With DD-RSH-CAM, we obtain for Co substituting for V in tetragonal zircon BiVO4 (space group I41/amd) (1 in 6) a total spin moment ms of the cell of 4 μ_B and a maximum local spin moment of 3.455 μ_B.
With HSE06+D3(BJ), we obtain for B_Ge (next to 2 S and 4 Se) in ordered Sn0.5Ge0.5S0.25Se1.75 (space group No. 6) (1/4 substitution) a computed ε(lowest unoccupied) − ε(highest occupied) of 0.000 eV.
With DFT (LDA), we obtain for Cd2Zn4SSe5 (space group No. 8) a computed largest energy gap near the Fermi level of 0.891 eV and a computed ε(lowest unoccupied) − ε(highest occupied) of 0.891 eV.
Calculations on NbRhPt3 intermetallic (space group No. 63) with PET-OMat-S (machine-learned potential) (remark: without LO-TO splitting) yield a highest-frequency Γ mode without LO–TO splitting of 209 cm^-1.
Calculations on ordered Sn0.125Ge0.5625Si0.3125 (space group No. 8) with DFT-r2SCAN yield a lattice parameter a of 6.986 Å, a unit-cell parameter b of 4.034 Å and a lattice constant c of 26.56 Å.
With DFT (LDA), we obtain for the (11-20) surface of Ti2InN (space group R3m) (4.6 Å film) a computed E_gap of 0.00 eV. When bulk Ti2InN (Cr2AlC type, P63/mmc) is measured, the band gap is 0 eV (a metal, no gap).
Calculations on Lu2ZrTiO7 (space group Imma) with OFR2 (remark: doubtful: it includes the strain energy of another functional's geometry) yield a ΔE_mix vs. Fd-3m Lu2Ti2O7 and Fd-3m Lu2Zr2O7 of 1.969 meV atom⁻¹.
Calculations on neutral O_i in BaIr2 intermetallic (space group No. 212) (24-atom supercell, Ir-rich conditions) with MS-B86bl (remark: doubtful: it includes the strain energy of another functional's geometry) yield an energy of formation of -1.41 eV.
With r2SCAN+rVV10, we obtain for the (110) surface plane of NiSn6Bi intermetallic (space group No. 12) (10.3 Å thick) a γ_surf of 0.68 J m⁻².
With DFT-PBEsol, we obtain for FeCo3Ga4 intermetallic (space group No. 123) a DOS near EF (about ±0.4 eV) of 0.691 states/eV per atom, a spin polarization P close to the Fermi level of -7.87 % and a maximum local spin moment of 0.199 μ_B.
Calculations on the (101) surface of YbCuSb2 (space group P4/nmm) (11.7 Å film) with DFT-PBEsol yield an electron work function of 4.57 eV.
Calculations on Co substituting for Ni (site 1 of 2) in Mg2Ni3O8 (space group C2/m) (1 in 6) with DFT-r2SCAN yield a computed largest energy gap near the Fermi level of 0.597 eV and a computed ε(lowest unoccupied) − ε(highest occupied) of 0.597 eV.
Calculations on As_Au in B11 TiAu (space group No. 129) (1/16 substitution) with DFT-r2SCAN yield a DOS near EF (about ±0.4 eV) of 0.544 states/eV per atom.
With DFT-r2SCAN, we obtain for Fe_Cu in chalcopyrite CuBSe2 (space group No. 122) (1/8 substitution) a total spin moment ms of the cell of 3 μ_B and a maximum local spin moment of 2.691 μ_B.
With DFT-HSE06, we obtain for a film, in (100) orientation, of TaGeSb (thickness ≈ 7 Å, indices referred to the ordered cell) a DOS near EF (about ±0.2 eV) of 0.635 states/eV per atom.
With vdW-DF3-opt1, we obtain for the (11-20) surface plane of TiSi2C3 (space group No. 156) (7.8 Å thick) a valence band maximum below the vacuum level of 4.76 eV.